Simulation summary

With r²SCAN, we obtain for intermetallic CaPtGa6 (P4/mmm) ((001)-plane biaxial strain: -1%) a density of electronic states g(E) within roughly 0.2 eV on either side of the Fermi level of 0.277 states/eV per atom.
With GGA-PBEsol, we obtain for intermetallic MgSc2Zr (P4/mmm) a density of electronic states g(E) within roughly 0.2 eV on either side of the Fermi level of 1.152 states/eV per atom and an average Fermi velocity of 2.285 10⁵ m/s.
Calculations on intermetallic PdCuAuIn (Pmmm) with r²SCAN yield a density of electronic states g(E) within roughly 0.2 eV on either side of the Fermi level of 0.371 states/eV per atom and an average Fermi velocity of 7.758 10⁵ m/s.
Calculations on intermetallic RhAl2 (I4/mmm) with HSE06 yield a density of electronic states g(E) within roughly 0.2 eV on either side of the Fermi level of 0.210 states/eV per atom and an average Fermi velocity of 8.032 10⁵ m/s.
With HSE12s, we obtain for intermetallic ZrMnZn3Hg (R3m) a density of electronic states g(E) within roughly 0.2 eV on either side of the Fermi level of 0.653 states/eV per atom, a degree of spin polarisation around EF of -25.59 % and a highest spin moment of any atom of 4.399 μB.
With r2SCAN-L, we obtain for intermetallic Mo7Co (Im-3m) a density of electronic states g(E) within roughly 0.2 eV on either side of the Fermi level of 0.806 states/eV per atom, a degree of spin polarisation around EF of 14.92 % and a highest spin moment of any atom of 1.580 μB.
Calculations on intermetallic Sc3Ir2Zn (P4/mmm) (at the lattice parameters of Sc3Co2Zn) with HSE06 yield a density of electronic states g(E) within roughly 0.2 eV on either side of the Fermi level of 0.185 states/eV per atom.
With r²SCAN, we obtain for AlGa2N2As (P3m1) (at the lattice parameters of Ga2AlN2P) a density of electronic states g(E) within roughly 0.2 eV on either side of the Fermi level of 0.128 states/eV per atom.
With GGA-PBEsol, we obtain for tin telluride (Sn3Te) (P4/mmm) (remark: doubtful) a density of electronic states g(E) within roughly 0.2 eV on either side of the Fermi level of 0.497 states/eV per atom and an average Fermi velocity of 7.698 10⁵ m/s.
Calculations on intermetallic Ru4PdGa5 (P4/mmm) with r²SCAN yield a density of electronic states g(E) within roughly 0.2 eV on either side of the Fermi level of 0.628 states/eV per atom, a VRH shear modulus G of 89.41 GPa, an aggregate Young's modulus Y (VRH) of 234.7 GPa, an elastic stiffness constant C11 of 307.7 GPa, an elastic stiffness constant C12 of 164.4 GPa and an elastic stiffness constant C13 of 153.7 GPa.
Calculations on cobalt ruthenium antimonide (CoRu2Sb) (Fm-3m) with optB88-vdW+SOC yield a density of electronic states g(E) within roughly 0.2 eV on either side of the Fermi level of 1.057 states/eV per atom, a highest spin moment of any atom of 1.609 μB and a largest magnitude of the atomic orbital moment μL of 0.131 μB.
Calculations on AgZn5 (P4/mmm) with GGA-PBEsol yield a density of electronic states g(E) within roughly 0.2 eV on either side of the Fermi level of 0.270 states/eV per atom and an energy relative to the P-62m phase of 50.41 meV/atom.
With GGA-PBEsol, we obtain for intermetallic Sc3ZrPd2 (P4/mmm) a density of electronic states g(E) within roughly 0.2 eV on either side of the Fermi level of 0.931 states/eV per atom, a VRH shear modulus G of 39.36 GPa, an aggregate Young's modulus Y (VRH) of 104.2 GPa, an elastic stiffness constant C11 of 152.1 GPa, an elastic stiffness constant C12 of 78.18 GPa and an elastic stiffness constant C13 of 79.99 GPa.
With r²SCAN, we obtain for intermetallic PtCuSn6 (R-3) (at the lattice parameters of PtAgSn6) a density of electronic states g(E) within roughly 0.2 eV on either side of the Fermi level of 0.442 states/eV per atom.
Calculations on copper bismuth sulfide (Cu3BiS4) (P-43m) with r2SCAN+rVV10 yield a density of electronic states g(E) within roughly 0.2 eV on either side of the Fermi level of 0.578 states/eV per atom.
Calculations on Mg4Pd3Zn (R-3m) with GGA-PBEsol yield a density of electronic states g(E) within roughly 0.2 eV on either side of the Fermi level of 0.349 states/eV per atom.